DFT results

crystal  symmetry  system  theory  WF [eV]
LaZnAsN  P63mc  (11-20) surface, 8.0 Å film  HSE06 hybrid DFT  4.25
ScRh6Ga5  Cmmm  (010) surface, 6.4 Å film  GGA-PBEsol  4.88
LaAg₃Zn₂ (101̄0) surface  #194  11.8 Å film  r2SCAN+SOC  3.90
Sc₅Ag₄Zn (110) surface  #123  7.2 Å film  HSE06 hybrid DFT  3.64
Ta₄NbC₅ (001) surface  #87  4.4 Å film  HSE12s  3.09
ZrRuRhGa (110) surface  #216  11.0 Å film  SCAN+rVV10  4.28
Fe₄Pt₄Ni (100) surface  #139  8.1 Å film  DFT-LDA  4.85
ZrTiFe₂ (110) surface  #123  8.5 Å film  GGA-PBEsol  4.22
V₈Al (110) surface  #139  6.3 Å film  r2SCAN meta-GGA  4.76
Hf₃C₂ (112̄0) surface  #166  8.2 Å film  GGA-PBEsol  3.32
V₃Cr₃Ge₂ (101̄0) surface  #155  7.5 Å film  GGA-PBEsol  4.28
CaYRh₄Sn₂ (112̄0) surface  #187  11.1 Å film  r2SCAN+SOC  3.97
triniobium octabromide  #164  2D slab, 2 layers  DFT-LDA  4.71
Mg2Ag2In  -  (100) film, about 8 Å thick (on the ordered crystal's own axes), with Cu for the outermost Ag  GGA-PBEsol  3.82
Mg₆ZnIn₂ (101̄0) surface  #189  7.0 Å film  r2SCAN meta-GGA  3.98
scandium monogermanide (001) surface  #62  5.4 Å film  WC  3.16